DFT results

Compound  Case  Theory  Remark  Result
amorphous In-Ga-Zn-O (In:Ga:Zn = 2:1:1)  In atom (bonded to 5 O; 3.30 Å from the defect) at an O vacancy holding one H (charge -1; as H on metal; the missing O was bonded to 1 In, 1 Ga and 1 Zn; nearest metals Ga at 1.5 Å, In at 1.8 Å, Zn at 2.1 Å, In at 3.6 Å and In at 3.6 Å)  r²SCAN  not checked against measurements; a learned potential made the glass; it may ionize in a larger cell; metals trap two of the electrons, and in HSE06 such forms are almost never as stable as charge +1; without the cell's charged background, about 0.2 eV higher per unit of positive charge; with the core hole its sign may differ  initial-state In 1s binding-energy shift (relative to its element's mean in the defect-free film) 0.24 eV; initial-state In 1s binding-energy shift (relative to the same atom without the defect) -0.18 eV
gas-phase proton-transfer reaction Ta(OH)3Cl2 + H2O → Ta(OH)4Cl + HCl  -  r2SCAN-D4//ωB97X-D3(BJ)  the same calculation in ωB97M-V missed its lab check on activation energies; the saddle lies below the separated products  activation enthalpy at 298 K (from separated reactants, singlet path) -7.0 kJ/mol
zircon (ZrSiO4)  Al–vacancy complex (Al_Si–V_O), charge 0, spin 1/2, about Cs symmetry, nucleus: O with 1 Al at 1.71 Å and 2 Zr at 2.12 to 2.14 Å, 1.71 Å from the atom with the most spin  r2SCAN on HSE06 geometries  the sign means little, as η is near 1  quadrupole coupling eQVzz/h of ¹⁷O -2.22 MHz
the reaction CCHCO* → CHC* + CO* on Ir(100)  -  RPBE//rev-vdW-DF2  -  activation barrier from the adsorbed reactant 0.22 eV